| compound | symmetry | system | method | V/N [Å3/atom] |
|---|---|---|---|---|
| triclinic AlAsSSe₃ | P1 | +1.6% uniaxial strain along [010] | PET-MAD-S 1.6 (machine-learned potential) | 27.2 |